DFT results

Calculations on Ti2MoAl in Fm-3m with anisotropic Eliashberg theory in r2SCAN yield an anisotropic Eliashberg Tc (r2SCAN) of 0.5 K.